Calculated properties

- amorphous Ga-Zn oxide (Ga:Zn = 2:1), O atom (bonded to 1 Ga and 2 Zn; 3.27 Å from the defect) at an O vacancy (charge 0; the missing O was bonded to 3 Ga; nearest metals Ga at 1.5 Å, Ga at 1.9 Å, Ga at 2.2 Å, Ga at 3.1 Å and Zn at 3.4 Å): LAK on r2SCAN geometries (remark: such values missed their lab check; a learned potential made the glass; includes a lasting rearrangement of the glass) C_Q(¹⁷O) 4.15 MHz
- a shorted capacitor of wurtzite Al0.67Sc0.33N (0001) between Pd(110) electrodes, 8 cation planes thick, ordered alloy with zigzag chains of the rarer cation, fcc Pd strained to fit the film, abrupt single-domain model: LDA on r2SCAN+rVV10 geometries (remark: the same calculation in r2SCAN+rVV10 missed its lab check; the electrode is strained by up to 5.6%; an electrode reconstructed; includes any change in the interface's bonding) change in electron barrier height on polarisation reversal (pointing away from the electrode minus towards it) 0.71 eV
- Al1 N1, Zr–C defect pair (Zr<sub>Al</sub>–C<sub>N</sub>), charge -1, spin 1/2, about Cs symmetry, nucleus: N with 3 Al at 1.84 to 1.88 Å and 1 Zr at 2.09 Å, 2.09 Å from the atom with the most spin, mean of 2 alike: HSE e²Qq/h (¹⁴N) -1.00 MHz, EFG asymmetry parameter η 0.62, Voronoi atomic spin population ρ 0.045 electrons, PAW-sphere p spin population of the atom 0.007 electrons
- α-Al<sub>2</sub>O<sub>3</sub> [No. 167], Zn–C defect pair (Zn<sub>Al</sub>–C<sub>Al</sub>), charge -1, spin 1/2, about C1 symmetry, nucleus: O with 1 C at 1.39 Å and 3 Al at 1.95 to 2.22 Å, 1.39 Å from the atom with the most spin: HSE PAW-sphere p spin population of the atom 0.044 electrons
- quartz (SiO<sub>2</sub>) [No. 154], vacancy–Zr defect pair (V<sub>Si</sub>–Zr<sub>Si</sub>), energetically preferred configuration in each charge state: DD-r2SCAN (remark: the supercell may bias an open shell's anisotropy; depends on the cell's size; not checked against measurements) P<sub>min</sub> (q = -1, E<sub>F</sub> at VBM), lowest principal value of the elastic dipole tensor P<sub>ij</sub> (P > 0 for expansion) -9.7 eV, second-largest principal value of the elastic dipole tensor P<sub>ij</sub> at q = -1 with the Fermi level at the valence band edge (positive sign for expansion) 4.3 eV, maximum eigenvalue of the elastic dipole tensor P<sub>ij</sub> for q = -1 and E<sub>F</sub> = E<sub>VBM</sub> (positive = expansive) 11.6 eV
- added hydrogen atom in amorphous Ta<sub>50</sub>C<sub>25</sub>N<sub>25</sub>, most favorable site in a single supercell, 1.90, 2.05 and 2.15 Å from nearby Ta atoms, zero-point energy not included: r²SCAN (remark: not checked against measurements; a cell of the glass isn't fully settled; a learned potential made the glass) solution energy per atom at the most stable site relative to H<sub>2</sub> gas -0.58 eV
- otherwise H-terminated Si(001)-(2×1), reaction GeH3SiH3(g) → GeH2SiH3* + H* (dissociative adsorption) at the two atoms of one dimer (bare Si and bare Si), simulation cell of area 2.36 nm²: transition-state theory on rev-vdW-DF2//r2SCAN+rVV10 (remark: r2SCAN+rVV10 missed its lab check on barriers) common logarithm of the rate coefficient in s⁻¹ for reaction from the adsorbed state at T = 800 °C 11.3, common logarithm of the rate coefficient in s⁻¹ for reaction from the adsorbed state at T = 1000 °C 11.5
- antipolar orthorhombic (Pbca) ZrO<sub>2</sub> co-doped with 6.25 cat.% Mg and 12.5 cat.% Nb, no applied stress, one SQS realization with cell contents Zr<sub>26</sub>Nb<sub>4</sub>Mg<sub>2</sub>O<sub>64</sub>: HSE06 on r2SCAN+rVV10 geometries (remark: not checked against measurements) shift of the highest occupied level from its position in the polar Pca2_1 phase, using anion alignment 0.08 eV, lowest unoccupied level relative to that of the polar Pca21 phase, aligned at the anions -0.14 eV
- gaseous GeH3(OSiMe3), name: (trimethylsiloxy)germane: binary-encounter-Bethe (BEB) theory on G0W0 levels//ωB97X-D3(BJ) (remark: not checked against measurements) total electron-impact ionization cross section at 12 eV 0.367 Å², total electron-impact ionization cross section at 15 eV 2.25 Å², total electron-impact ionization cross section at 20 eV 6.84 Å², total electron-impact ionization cross section at 30 eV 13.2 Å², total electron-impact ionization cross section at 50 eV 18.1 Å², total electron-impact ionization cross section at 70 eV 19.0 Å²
- O1 Zn1, Si–Cu defect pair (Si<sub>Zn</sub>–Cu<sub>Zn</sub>), charge +1, C1 symmetry, local vibrational mode: the 3rd highest of 6: r²SCAN (remark: its lab check passed, but had no case like this) ²⁸Si→³⁰Si isotope shift of the harmonic frequency for the defect's Si atom -11.7 cm^-1
- N diffusion along the coincidence interface of Ir(111) with two sheets of graphene, matched at 13:16 surface cells, rotated by 13.9°, graphene strained by -0.5% and -0.5%: rev-vdW-DF2 (remark: the same calculation in r2SCAN missed its lab check; an idealized interface) segregation energy referenced to the solute's lowest-energy site in bulk Ir (negative values favor segregation) -2.89 eV
- OSG (SiCOH) with a Si-CH<sub>2</sub>-Si to Si-O-Si ratio of 1:3 (Si<sub>32</sub>C<sub>16</sub>O<sub>48</sub>H<sub>32</sub> cell), reaction Si-O + CH3OH → Si-OCH3 + H-O of one molecule with one Si-O bond, post-reaction structure for one scissile bond (1.63 Å, chosen for a low TS), attacked Si center bound to 4 O, leaving-group O to 2 Si at 134° to the scissile bond: r2SCAN+rVV10 (remark: the glass is a bond-switching model) net atomic charge on the attacked Si (Bader) 3.25 e, Bader effective charge of the departing O atom -1.52 e, net atomic charge of the molecule's O from Bader analysis -1.39 e, AIM charge on the hydrogen atom being transferred 0.69 e
- Pt(111) (clean surface), ordered monolayer of the amine C6H7N (R-NH2 → RNH2*, R = phenyl), grafting density 5 molecules/nm², 2 per simulation cell: BEEF-vdW on rev-vdW-DF2 geometries (remark: this kind of calculation missed its lab check; such changes were mostly too negative; not every molecule is bonded to the surface) ΔWF upon coating -2.00 eV
- amorphous In2O3, reaction In-O + H2 → In-H + H-O of one molecule with one In-O bond, at one 2.11 Å bond picked as typical, with the attacked In bonded to 5 O, and the leaving O to 4 In at angles of 99°, 117° and 126° to the bond, in the product: r2SCAN+rVV10 (remark: a learned potential made the glass; other bonds change too; reducing the cations instead may be far more favourable) net atomic charge on the attacked In (Bader) 1.74 e, Bader effective charge of the departing O atom -1.29 e, q<sub>Bader</sub>(attacking H of the molecule) -0.34 e, AIM charge on the hydrogen atom being transferred 0.56 e
- single Mo atom on freestanding 1H-MoS<sub>2</sub> monolayer with two adjacent S column vacancies (four S atoms missing): rev-vdW-DF2 on r2SCAN+rVV10 geometries (remark: not checked against measurements; a trap on the path costs more to leave; leaving the opening costs more) penetration barrier through the sheet from the landing site 1.52 eV
- reaction Ni(tmeda)Cl2* → Ni(tmeda)Cl* + Cl* on Ni/Si-terminated NiSi(111) precovered with 3.9 I per nm², 1.54 nm² cell, tmeda: tetramethylethylenediamine: optB88-vdW//rev-vdW-DF2 (remark: the same calculation in rev-vdW-DF2 missed its lab check on clean surfaces' barriers; it binds differently on the clean surface) E<sub>TS</sub>(covered) − E<sub>TS</sub>(clean), both relative to the gas phase 0.79 eV